Task: estimate the r²SCAN result for PtCu6Ag (P4/mmm).
Answer: Vzz at the Pt nucleus -0.69 ×10²¹ V/m² and Pt-site field-gradient asymmetry parameter 0.00

Task: estimate the r²SCAN result for MgHfIr4Zn2 (P4/mmm).
Answer: Vzz at the Hf nucleus -1.01 ×10²¹ V/m²

Q: What does HSE06 with spin–orbit coupling give for La₄SrON₄ (I4/m)?
A: The undoped electrical conductivity over relaxation time along the a axis at 600 K is 2.9e-05 ×10¹⁸ per Ω m s, the undoped electrical conductivity over relaxation time along the a axis at 900 K is 0.0040 ×10¹⁸ per Ω m s, the intrinsic c-axis conductivity normalised by the relaxation time τ at 600 K is 7e-05 ×10¹⁸ per Ω m s and the intrinsic c-axis conductivity normalised by the relaxation time τ at 900 K is 0.0087 ×10¹⁸ per Ω m s.

Task: estimate the r²SCAN result for ordered LaGe₀.₂₅Si₀.₇₅ (Cm).
Answer: magnetization M 0.00 μ_B/atom

Q: What does HSE give for holes in Sm3TlC (Pm-3m)?
A: The thermoelectric power at 300 K and a carrier density of 1e+18 cm⁻³ is -5 μV/K, the thermoelectric power at 300 K and a carrier density of 1e+19 cm⁻³ is 3 μV/K, the thermoelectric power at 300 K and a carrier density of 1e+20 cm⁻³ is 74 μV/K and the thermoelectric power at 300 K and a carrier density of 1e+21 cm⁻³ is 59 μV/K.

Q: What does HSE06 with spin–orbit coupling give for p-type conduction in Sn₃MgCu₂S₈ (R3̄m)?
A: The thermoelectric power at 900 K and a carrier density of 1e+18 cm⁻³ is 782 μV/K, the thermoelectric power at 900 K and a carrier density of 1e+19 cm⁻³ is 592 μV/K, the thermoelectric power at 900 K and a carrier density of 1e+20 cm⁻³ is 394 μV/K and the thermoelectric power at 900 K and a carrier density of 1e+21 cm⁻³ is 197 μV/K.

Q: What does HSE06 with spin–orbit coupling give for electrons in LaNbO4 (I41/a)?
A: The thermoelectric power at 300 K and a carrier density of 1e+18 cm⁻³ is -736 μV/K, the thermoelectric power at 300 K and a carrier density of 1e+19 cm⁻³ is -538 μV/K, the thermoelectric power at 300 K and a carrier density of 1e+20 cm⁻³ is -340 μV/K and the thermoelectric power at 300 K and a carrier density of 1e+21 cm⁻³ is -149 μV/K.

Q: What does HSE06 with spin–orbit coupling give for half-Heusler BiRhTi?
A: The Seebeck coefficient α at 600 K without doping is 431 μV/K and the Seebeck coefficient α at 900 K without doping is 321 μV/K.

Q: What does r²SCAN+rVV10 give for Ba₂P (Cmce)?
A: The ΔE_hull is 23 meV per atom, the cohesive energy is 3.70 eV per atom, the DOS at the Fermi level is 0.22 per eV per atom, the γ_band is 1.56 mJ/(mol K²) and the crystallographic density Dx is 3.45 g/cm^3.

Q: What does HSE06 with spin–orbit coupling give for PtPd₂MgO₆ (Cmmm)?
A: The undoped electrical conductivity over relaxation time along the a axis at 300 K is 0.0013 ×10¹⁸ per Ω m s, the undoped electrical conductivity over relaxation time along the a axis at 600 K is 0.096 ×10¹⁸ per Ω m s, the undoped electrical conductivity over relaxation time along the a axis at 900 K is 0.52 ×10¹⁸ per Ω m s, the intrinsic b-axis conductivity per unit relaxation time (σb/τ) at T = 300 K is 0.0016 ×10¹⁸ per Ω m s, the intrinsic b-axis conductivity per unit relaxation time (σb/τ) at T = 600 K is 0.078 ×10¹⁸ per Ω m s and the intrinsic b-axis conductivity per unit relaxation time (σb/τ) at T = 900 K is 0.38 ×10¹⁸ per Ω m s.

Q: What does r²SCAN with spin–orbit coupling give for Mn₂CaAsN (Cmcm)?
A: The local orbital moment on Mn for spin quantisation along the a axis is 0.008 Bohr magnetons and the Mn orbital magnetic moment (spin quantization axis along b) is 0.013 Bohr magnetons.

Task: estimate the r²SCAN result for Nb2Au (P4/nmm).
Answer: Vzz at the Au nucleus -10.8 ×10²¹ V/m², Au-site field-gradient asymmetry parameter 0.00, Au quadrupolar coupling magnitude 142 MHz and highest NQR transition frequency for Au 71.1 MHz

Task: estimate the r²SCAN result for MgZn2WO6 (R3).
Answer: valence-band Fröhlich constant 3.84, hole polaron binding energy 278 meV and polaron-renormalized hole effective mass 6.6 m₀

Task: estimate the r²SCAN with spin–orbit coupling result for GdSiO (R3̄m).
Answer: magnetocrystalline anisotropy energy per unit volume 0.36 MJ/m³ and magnetocrystalline anisotropy energy 0.12 meV per magnetic atom

Q: What does r²SCAN give for WNa₃O₄Cl (P4/nmm) (for T = 300 K)?
A: The median vg of heat-carrying phonons is 1.8 km s⁻¹.

Q: What does r²SCAN give for a-Co₅₆B₂₂Hf₁₂P₁₀ (remark: a learned potential made the glass; the density missed its lab check)?
A: The mean coordination by solid-angle shells is 11.420 and the mean bond length by solid-angle shells is 2.456 Å.